Calculated properties

Hf₂TiC₃ (hafnium titanium carbide) [Pnma] was studied in r²SCAN, where its shortest Ti–C bond length equals 2.20 Å and its shortest Hf–C bond length equals 2.26 Å.
Within r²SCAN+rVV10, BOS [P1] is found to have a shortest B–O bond length of 1.37 Å and a shortest B–S bond length of 1.83 Å.
Within r²SCAN+rVV10, C₁₂H₂₄Br₂FeN₂₄O₆ [P1̄] is found to have a shortest O–H bond length of 0.98 Å, a shortest C–H bond length of 1.08 Å, a shortest N–N distance of 1.25 Å, a shortest C–N bond length of 1.30 Å, a shortest Fe–N bond length of 1.94 Å and a shortest H–Br bond length of 2.26 Å.
intermetallic ScZn [Pnma] was studied in r²SCAN, where its shortest Sc–Zn bond length equals 2.71 Å and its shortest Zn–Zn distance equals 2.72 Å.
Within r²SCAN, Tl₂CrUS₄ (thallium chromium uranium sulfide) [P2/m] is found to have a shortest Cr–S bond length of 2.52 Å, a shortest U–S bond length of 2.68 Å and a shortest Tl–S bond length of 3.18 Å.
Ti₄BiN (titanium bismuth nitride) [Cmcm] was studied in r²SCAN, where its shortest Ti–N bond length equals 2.03 Å and its shortest Ti–Bi bond length equals 2.89 Å.
Within r²SCAN, La₃MnAl₃Ge₂ (lanthanum manganese aluminum germanide) [P6̄2m] is found to have a shortest Mn–Al bond length of 2.77 Å, a shortest Al–Ge bond length of 2.90 Å and a shortest La–Mn bond length of 2.99 Å.
Within r²SCAN, Ca₂PdF₆ (calcium palladium fluoride) [Cmce] is found to have a shortest Pd–F bond length of 1.99 Å and a shortest Ca–F bond length of 2.31 Å.
C₁₀H₁₃ClN₆O₃ [P1̄] was studied in r²SCAN+rVV10, where its shortest H–O bond length equals 0.98 Å, its shortest H–N bond length equals 1.02 Å, its shortest C–H bond length equals 1.08 Å, its shortest C–N bond length equals 1.16 Å, its shortest C–O bond length equals 1.32 Å and its shortest C–C distance equals 1.39 Å.
Within r²SCAN+rVV10, SrLaAgTe₃ (strontium lanthanum silver telluride) [Cmcm] is found to have a shortest Ag–Te bond length of 2.80 Å, a shortest La–Te bond length of 3.22 Å and a shortest Sr–Te bond length of 3.34 Å.
intermetallic PrCo₂Al₈ [Pbam] was studied in r²SCAN, where its shortest Co–Al bond length equals 2.32 Å and its shortest Pr–Al bond length equals 3.14 Å.
CaYCuTe₃ (calcium yttrium copper telluride) [P2₁/m] was studied in r²SCAN+rVV10, where its shortest Cu–Te bond length equals 2.67 Å, its shortest Y–Te bond length equals 3.01 Å and its shortest Ca–Te bond length equals 3.17 Å.
CuMgO₂ (copper magnesium oxide) [I4₁/amd] was studied in r²SCAN, where its shortest Cu–O bond length equals 1.97 Å and its shortest Mg–O bond length equals 2.08 Å.
Within r²SCAN+rVV10, Cs₂NaSnSb₂ (cesium sodium tin antimonide) [Ibam] is found to have a shortest Sn–Sb bond length of 3.00 Å, a shortest Na–Sb bond length of 3.19 Å and a shortest Cs–Na bond length of 3.90 Å.
Within r²SCAN, Rb3Na(TeO3)2 [P-3m1] is found to have a shortest Te–O bond length of 1.86 Å, a shortest Na–O bond length of 2.49 Å and a shortest Rb–O bond length of 2.90 Å.
Within r²SCAN, intermetallic Ti₂IrPd [Fm3̄m] is found to have a shortest Ti–Ir bond length of 2.71 Å and a shortest Ti–Pd bond length of 2.71 Å.
Sr10TiRu4O20 [I4/mmm] was studied in r²SCAN, where its shortest Ru–O bond length equals 1.95 Å, its shortest Ti–O bond length equals 1.95 Å and its shortest Sr–O bond length equals 2.44 Å.
Within r²SCAN+rVV10, Ag₂Te₂S₅ [Ima2] is found to have a shortest Te–S bond length of 2.33 Å and a shortest Ag–S bond length of 2.46 Å.
Within r²SCAN+rVV10, C₁₁H₁₁Br₂NO₅ [P1̄] is found to have a shortest C–Br bond length of 1.87 Å.
Within r²SCAN, intermetallic HfCuAl₂ [P4/mmm] is found to have a shortest Cu–Al bond length of 2.81 Å and a shortest Hf–Al bond length of 2.81 Å.
Within r²SCAN+rVV10, SiSe2 [I-42d] is found to have a shortest Si–Se bond length of 2.29 Å.
Within r²SCAN, ZnBa₂B₂S₆ [C2/m] is found to have a shortest B–S bond length of 1.80 Å, a shortest Zn–S bond length of 2.46 Å and a shortest Ba–S bond length of 3.20 Å.
Within r²SCAN, KCuMnS2 [Cmme] is found to have a shortest Cu–S bond length of 2.15 Å, a shortest Mn–S bond length of 2.41 Å and a shortest K–S bond length of 3.28 Å.
Within r²SCAN, YScV₂O₈ (yttrium scandium vanadium oxide) [I4̄m2] is found to have a shortest V–O bond length of 1.70 Å, a shortest Sc–O bond length of 2.20 Å and a shortest Y–O bond length of 2.25 Å.
Within r²SCAN, intermetallic TiFeNiRh [Pmmm] is found to have a shortest Fe–Ni bond length of 2.58 Å and a shortest Ti–Rh bond length of 2.58 Å.
Cs₂TlInBr₆ (cesium thallium indium bromide) [P2₁/c] was studied in r²SCAN+rVV10, where its shortest In–Br bond length equals 2.69 Å, its shortest Tl–Br bond length equals 3.14 Å and its shortest Cs–Br bond length equals 3.62 Å.
La5Ni2Ga [I4/mcm] was studied in r²SCAN, where its shortest Ni–Ni distance equals 2.74 Å, its shortest La–Ni bond length equals 2.95 Å and its shortest La–Ga bond length equals 3.35 Å.
YTaSi [P4/nmm] was studied in r²SCAN, where its shortest Ta–Si bond length equals 2.71 Å and its shortest Y–Si bond length equals 2.97 Å.
C₁₅H₁₄F₂N₂Si [P1̄] was studied in r²SCAN+rVV10, where its shortest H–C bond length equals 1.08 Å, its shortest N–N distance equals 1.26 Å, its shortest C–C distance equals 1.33 Å and its shortest Si–F bond length equals 1.61 Å.
intermetallic Y₃Ni₂Al₇ [R3̄m] was studied in r²SCAN, where its shortest Ni–Al bond length equals 2.44 Å, its shortest Al–Al distance equals 2.68 Å, its shortest Y–Ni bond length equals 3.14 Å and its shortest Y–Al bond length equals 3.19 Å.
Within r²SCAN, Ga₂Cu₂PdIrTi₂ [P4̄m2] is found to have a shortest Ti–Cu bond length of 2.61 Å, a shortest Ti–Ir bond length of 2.61 Å, a shortest Cu–Ga bond length of 2.62 Å and a shortest Pd–Ga bond length of 2.62 Å.
Within r²SCAN, intermetallic YPd₄CuSn₂ [R3̄m] is found to have a shortest Pd–Cu bond length of 2.53 Å, a shortest Pd–Sn bond length of 2.72 Å and a shortest Y–Pd bond length of 2.97 Å.